DFT results

Task: estimate the DFT (LDA) result for Rh<sub>3</sub>Sb (Pm-3m) (-2.4% biaxial strain in the (001) plane).
Answer: lowest optical-branch frequency at the BZ center (negative for an imaginary mode) 117.9 cm^-1

Q: What does rVV10 give for In<sub>4</sub>SSe<sub>2</sub>Te (Cm) (-3% biaxial strain in the (100) plane)?
A: The lowest optical-branch frequency at the BZ center (negative for an imaginary mode) is 37.03 cm^-1.